Simulation summary

HSE run on TaNbGe [P-62m] finished: ΔE_f = -0.38 eV per atom